{"compound": "a-Si₃N₄ with 4.3 NH₂/nm² and 4.3 NH/nm²", "system": "surface N atom (bonded to 2 Si, and to O of the adsorbate; 1.7 Å below the adsorbate-free surface's top heavy atom) beside intact adsorbed RuO4, at a coverage of 0.86/nm²", "method": "PBEsol ΔSCF on r²SCAN+rVV10 geometries", "remark": "its lab check passed, but had no case like this; one small patch, and a learned potential made the glass; the surface is metastable, as it has a lower form; a bond of the surface opens", "N 1s binding energy (referenced to the vacuum level of the adsorbate-free surface, calibrated to one measured line) [eV]": 402.88, "ΔE_B(N 1s) relative to the substrate line [eV]": 1.71}